We ran r2SCAN on orthorhombic Sc4NiGe3 (space group Pmm2) and found that its interband ε2 (3 eV) is 13 and its interband ε2 (5 eV) is 10.
We ran r2SCAN on rhombohedral LuSc(BO3)2 (space group R-3) and found that its field gradient Vzz (O) is -5.68 ×10²¹ V/m², its field gradient's asymmetry (O) is 0.90, its quadrupole coupling size (O) is 3.52 MHz and its highest NQR line (O) is 0.945 MHz.
We ran r2SCAN+rVV10 on monoclinic KNaCuBr3 (space group P21/m) and found that its electrons per atom (filled shells, K 3p) is 6.0, its band centre from the valence band top (filled shells, K 3p) is -13.31 eV, its electrons per atom (filled shells, Cu 3d) is 9.9, its band centre from the valence band top (filled shells, Cu 3d) is -0.98 eV, its electrons per atom (filled shells, Br 4p) is 5.7 and its band centre from the valence band top (filled shells, Br 4p) is -2.80 eV.
We ran r2SCAN on tetragonal MnAu4Zn5 (space group P4/mmm) and found that its largest spin moment within a sphere is 3.96 μB.
We ran r2SCAN+rVV10 shifted to the HSE06 gap on monoclinic C19H11NO2 (space group Pc) and found that its refractive index at long wavelengths is 2.14, its electronic permittivity is 4.59, its refractive index at 589 nm is 3.21, its birefringence at long wavelengths is 0.881, its birefringence at 589 nm is 2.549 and its onset of direct absorption at 1 per μm is 2.12 eV.
We ran r2SCAN on cubic YAgZnAl (space group F-43m) and found that its elastic constant (C11) is 119 GPa, its elastic constant (C12) is 72.8 GPa and its elastic constant (C44) is 38.1 GPa.
When monoclinic Sr2HfVO6 (space group C2/m) is calculated with r2SCAN+U, the formation energy is -3.3 eV/atom.
We ran r2SCAN+rVV10 on triclinic NaSmCl4 (space group P-1) and found that its field gradient Vzz (Na) is -0.23 ×10²¹ V/m², its field gradient's asymmetry (Na) is 0.66, its quadrupole coupling size (Na) is 0.579 MHz and its highest NQR line (Na) is 0.309 MHz.
We ran r2SCAN on monoclinic KLaPdO3 (space group C2/m) and found that its shear modulus is 42.9 GPa, its Young's modulus is 109 GPa, its Poisson ratio is 0.27, its density is 5.74 g/cm³, its hydrostatic bulk modulus is 67.8 GPa and its universal anisotropy index is 1.8.
When KSb (space group P212121) is calculated with r2SCAN+rVV10, the mean Bader basin volume (K) is 24.4 Å³ and the mean Bader basin volume (Sb) is 51.7 Å³.
We ran r2SCAN on orthorhombic CsZnAcF6 (space group Imma) and found that its calculated band gap is 5.4 eV.
We ran r2SCAN on tetragonal TbRh4B4 (space group P42/nmc) and found that its wavelength (dip in reflectance) is 510 nm and its reflectance (dip in reflectance) is 49 %.